First-principles data

Formula & Symmetry & Case & Functional & Result \\
\hline
carborundum (SiC) & P$\bar{6}$m2, hexagonal & - & LDA & density of states within about 0.2 eV of the Fermi energy 0.288 states/eV per atom; mean magnitude of the group velocity on the Fermi surface 10.74 10⁵ m/s; relative total energy (P63/mmc phase taken as zero) 613.8 meV per atom \\
PtGe$_3$S$_2$Se$_2$ & Imm2, orthorhombic & - & optB88-vdW & cell volume per atom 21 Å3/atom \\
GeSiN$_2$O & Cm, monoclinic & -1% uniaxial strain along [100] & PBE & cell volume per atom 13 Å3/atom \\
purple plague (gold dialuminide) & Fm$\bar{3}$m, cubic & - & SevenNet-0 (machine-learned potential) & bulk modulus 107 GPa \\